RbBeSbTe$_3$ [P2$_1$/m] was studied in r2SCAN+rVV10, where its Te 5s-band center vs. VBM (occupied states) equals -10.81 eV, its Te 5p orbital occupancy per atom equals 4.5 and its Te 5p-band center vs. VBM (occupied states) equals -2.27 eV. Within r2SCAN+rVV10, Cs$_3$TlHg$_2$Br$_8$ [P$\bar{3}$m1] is found to have a Hg 5d-band center vs. VBM (occupied states) of -6.15 eV, a Br 4p orbital occupancy per atom of 5.6 and a Br 4p-band center vs. VBM (occupied states) of -1.80 eV. K$_2$ZrBr$_4$Cl$_2$ [C2/m] was studied in r2SCAN+rVV10, where its Cl 3p-band center vs. VBM (occupied states) equals -1.94 eV. Within r2SCAN+U+rVV10, MnGa$_2$Br$_6$Cl$_2$ [C2/m] is found to have a Br 4p-band center vs. VBM (occupied states) of -1.62 eV, a Cl 3p orbital occupancy per atom of 5.5 and a Cl 3p-band center vs. VBM (occupied states) of -2.45 eV. Cs$_3$CaIn$_3$I$_8$ [R$\bar{3}$m] was studied in r2SCAN+rVV10, where its I 5p-band center vs. VBM (occupied states) equals -1.80 eV. Within r2SCAN+rVV10, silver indium telluride [Pna2$_1$] is found to have a Te 5s-band center vs. VBM (occupied states) of -11.22 eV, a Te 5p orbital occupancy per atom of 4.5 and a Te 5p-band center vs. VBM (occupied states) of -2.61 eV. Within r2SCAN+rVV10, Tl2HgSn3Cl8 [R3m] is found to have a Sn 5s-band center vs. VBM (occupied states) of -4.80 eV, a Sn 5p orbital occupancy per atom of 1.3, a Cl 3p orbital occupancy per atom of 5.4 and a Cl 3p-band center vs. VBM (occupied states) of -2.81 eV. Within r2SCAN+rVV10, Rb$_2$Nb$_2$P$_2$S$_{11}$ [P2$_1$/m] is found to have a S 3p-band center vs. VBM (occupied states) of -3.06 eV. Within r2SCAN+rVV10, K$_2$PbInBr$_5$ [Cmc2$_1$] is found to have an In 5s-band center vs. VBM (occupied states) of -2.38 eV, an In 5p orbital occupancy per atom of 0.8, a Br 4p orbital occupancy per atom of 5.5 and a Br 4p-band center vs. VBM (occupied states) of -2.18 eV. Within r2SCAN+rVV10, Na$_2$AgSbCl$_6$ [R3] is found to have a Cl 3p-band center vs. VBM (occupied states) of -2.89 eV. CsLaZnTe3 [Cmcm] was studied in r2SCAN+rVV10, where its Zn 3d-band center vs. VBM (occupied states) equals -6.66 eV, its Te 5s orbital occupancy per atom equals 1.8, its Te 5s-band center vs. VBM (occupied states) equals -10.16 eV, its Te 5p orbital occupancy per atom equals 4.8 and its Te 5p-band center vs. VBM (occupied states) equals -1.50 eV. Tl$_2$HgSn$_3$Br$_8$ [R3m] was studied in r2SCAN+rVV10, where its Sn 5s-band center vs. VBM (occupied states) equals -5.31 eV, its Sn 5p orbital occupancy per atom equals 1.5, its Br 4p orbital occupancy per atom equals 5.4 and its Br 4p-band center vs. VBM (occupied states) equals -2.62 eV. RbEr$_2$Cu$_3$S$_5$ [Cmcm] was studied in DFT (r2SCAN), where its S 3p-band center vs. VBM (occupied states) equals -3.45 eV. K3PbIn3I8 [R-3m] was studied in r2SCAN+rVV10, where its In 5s-band center vs. VBM (occupied states) equals -2.53 eV, its In 5p orbital occupancy per atom equals 0.9, its I 5p orbital occupancy per atom equals 5.4 and its I 5p-band center vs. VBM (occupied states) equals -1.85 eV. Within r2SCAN+rVV10, Tl3PaGe2Te6 [C2/m] is found to have a Te 5p-band center vs. VBM (occupied states) of -2.19 eV. Cs$_2$LiTlCl$_6$ [Fm$\bar{3}$m] was studied in r2SCAN+rVV10, where its Cl 3p-band center vs. VBM (occupied states) equals -1.02 eV. Within r2SCAN+U, Cs$_3$Li$_2$CeBr$_8$ [P$\bar{3}$m1] is found to have a Br 4p-band center vs. VBM (occupied states) of -1.96 eV. Ba4SiAs4 [P42/nmc] was studied in r2SCAN+rVV10, where its As 4p-band center vs. VBM (occupied states) equals -1.49 eV. Rb$_2$SrSnBr$_6$ [P2$_1$/c] was studied in r2SCAN+rVV10, where its Br 4p-band center vs. VBM (occupied states) equals -1.92 eV. Within r2SCAN+rVV10, Cs$_2$Li$_2$GeCl$_6$ [C2/m] is found to have a Cl 3p-band center vs. VBM (occupied states) of -2.24 eV. Within r2SCAN+rVV10, Tl$_2$Y$_2$PaSe$_6$ [C2/m] is found to have a Pa 5f-band center vs. VBM (occupied states) of -1.03 eV, a Se 4p orbital occupancy per atom of 4.6 and a Se 4p-band center vs. VBM (occupied states) of -3.15 eV. Bi$_2$RhS$_4$Cl [C2/m] was studied in r2SCAN+rVV10, where its S 3p-band center vs. VBM (occupied states) equals -3.06 eV, its Cl 3p orbital occupancy per atom equals 5.5 and its Cl 3p-band center vs. VBM (occupied states) equals -2.95 eV. Li2Ba2CeS5 [C2/m] was studied in DFT (r2SCAN), where its S 3p-band center vs. VBM (occupied states) equals -1.23 eV. Within r2SCAN+rVV10, Ag$_2$InGaTe$_2$Se$_2$ [C2] is found to have a Ga 4s-band center vs. VBM (occupied states) of -7.33 eV, a Ga 4p orbital occupancy per atom of 1.8, a Te 5s orbital occupancy per atom of 1.7, a Te 5s-band center vs. VBM (occupied states) of -11.16 eV, a Te 5p orbital occupancy per atom of 4.4 and a Te 5p-band center vs. VBM (occupied states) of -2.52 eV. Within r2SCAN+rVV10, BaLuCuTe$_2$Se [Cmcm] is found to have a Se 4p-band center vs. VBM (occupied states) of -3.40 eV. NiIn$_{10}$S$_{10}$ [Pbam] was studied in DFT (r2SCAN), where its S 3p-band center vs. VBM (occupied states) equals -2.58 eV. Within r2SCAN+rVV10, RbPbAsCl$_6$ [P312] is found to have an As 4s-band center vs. VBM (occupied states) of -8.89 eV, an As 4p orbital occupancy per atom of 2.2, a Cl 3p orbital occupancy per atom of 5.5 and a Cl 3p-band center vs. VBM (occupied states) of -1.87 eV. Within r2SCAN+rVV10, Rb2ZrI4Br2 [I4/mmm] is found to have a Br 4p-band center vs. VBM (occupied states) of -2.07 eV. Within r2SCAN+rVV10, RbPbVS$_4$ [P2$_1$/m] is found to have a V 3d-band center vs. VBM (occupied states) of -2.20 eV, a S 3p orbital occupancy per atom of 4.6 and a S 3p-band center vs. VBM (occupied states) of -1.74 eV. Rb$_2$KBP$_2$ [C2/c] was studied in r2SCAN+rVV10, where its P 3p-band center vs. VBM (occupied states) equals -1.51 eV. LiHgGaCl4 [C2/m] was studied in r2SCAN+rVV10, where its Cl 3p-band center vs. VBM (occupied states) equals -3.37 eV. K$_2$Ag$_2$HfS$_4$ [C222] was studied in r2SCAN+rVV10, where its S 3p-band center vs. VBM (occupied states) equals -2.37 eV.